compound, space group, system, functional, remark, result
Hf5S8Se2, "P3m1, #156", "Cl_Se defect (site 1 of 2), 1-in-6 replacement", MS-B86bl, "doubtful: the moment doesn't fit the electron count, so bands are partly filled on this k-mesh", total magnetization of the cell 0.559 Bohr magnetons; maximum atom-resolved spin moment 0.109 Bohr magnetons
MgI2, "P3m1, #156", "Se_I defect (site 3 of 6), 1-in-24 replacement", r²SCAN+D3(BJ), -, total magnetization of the cell 1 Bohr magnetons; maximum atom-resolved spin moment 0.549 Bohr magnetons
InGaSb2, Pmn21, "(100) surface, 11.1 Å film", DFT-r2SCAN, -, electron affinity χ 3.93 eV
Nb2W2S5Se3, "P1, #1", "Sb_Se defect (site 3 of 3), 1-in-6 replacement", r²SCAN+rVV10, -, lattice parameter along the a axis 3.315 Å; b 5.745 Å; lattice constant c 13.02 Å; average bond length at the dopant site (3 nearest neighbors) 2.773 Å; change in average atomic volume 1.018 %
Cu4ZnHgGe2Se6Te2, "Amm2, #38", -, BEEF-vdW, doubtful: it includes the strain energy of another functional's geometry, formation energy per atom -0.21 eV per atom
y-Y2Si2O7, -, -, RS-DDH, -, computed width of the largest electronic gap close to E_F 8.481 eV; computed electronic gap between occupied and empty levels 8.481 eV
Zr5AlSb3, P63/mcm, "Hg substituting for Al, 1 in 4", DFT-HSE06, -, substitutional energy 0.54 eV
CsSrSb, "P4/nmm, #129", -, PET-OMAD-S (machine-learned potential), -, G_H 6.65 GPa; aggregate Young's modulus Y (VRH) 17.51 GPa; elastic constant C11 29.91 GPa; elastic constant C12 4.72 GPa; elastic constant C13 11.90 GPa; elastic constant C33 26.32 GPa
Zr3TaSe8, -, "neutral V_Zr defect (site 2 of 2) in a sheet, 36-site supercell", DFT-r2SCAN, -, workfunction 5.97 eV
La8SiSb5, "I-4, #82", -, DFT-r2SCAN, -, "near-Fermi-level density of states (DOS, window half-width ≈ 0.4 eV) 0.877 states/eV per atom"
YSc2In2N5, "R3m, #160", "Ti_Sc defect (site 1 of 2), 16.7% Ti substitution", DFT-r2SCAN, -, lattice parameter along the a axis 3.289 Å; lattice constant c 39.87 Å; average bond length at the dopant site (6 nearest neighbors) 2.178 Å; change in average atomic volume -0.941 %
ZnAlAsSe, R3m, "(11-20) surface, 4.0 Å film", DFT-PBEsol, -, IP 5.76 eV
ZrWCoSi2, "I-4m2, #119", "neutral V_Si defect, 25-site supercell", optB88-vdW, -, "near-Fermi-level density of states (DOS, window half-width ≈ 0.4 eV) 0.889 states/eV per atom; total magnetization of the cell 0.016 Bohr magnetons; maximum atom-resolved spin moment 0.003 Bohr magnetons"
HgZn2Te3, "Imm2, #44", -, DFT-HSE06, -, computed minimum direct band gap 1.273 eV
CaZn3Al, "I4mm, #107", -, r²SCAN+D3(BJ), -, "near-Fermi-level density of states (DOS, window half-width ≈ 0.2 eV) 0.383 states/eV per atom"
PbAt2, P63mc, "sheet, 2 layers", SCAN, -, electron band mass 0.19 m0
SrAg2BiF8, P-1, "neutral F vacancy (next to 1 Ag), 36-atom cell, from the pure elements", DFT-HSE06, doubtful: it includes the strain energy of another functional's geometry, E_form 0.82 eV
Sc2PBi, "P6_3/mmc, #194", "Sb_Bi defect, 1-in-8 replacement", OFR2, doubtful: it includes the strain energy of another functional's geometry, substitutional energy -0.53 eV
Mn2Rh3Ge, "P-3m1, #164", "(11-20) slab, slab thickness = 4.2 Å", DFT-r2SCAN, -, workfunction 4.60 eV
CsKMg2SbAs, "Imm2, #44", -, DFT-PBEsol, -, electron band mass 0.14 m0
Cu5S4, "I-42m, #121", -, DFT-PBEsol, -, lattice parameter along the a axis 5.225 Å; lattice constant c 10.51 Å
MgScRhZn, "F-43m, #216", "(110) slab, slab thickness = 4.5 Å", BEEF-vdW, doubtful: it includes the strain energy of another functional's geometry, surface energy γ 1.15 J m-2
Ir6Fe3Ni5, Amm2, -, DFT-PBEsol, -, V/N 12.2 A^3/atom
BeHgZn2Te4, "I-4, #82", "In_Zn defect (site 2 of 2), 1-in-10 replacement", TASK, -, computed width of the largest electronic gap close to E_F 1.803 eV; computed electronic gap between occupied and empty levels 0.000 eV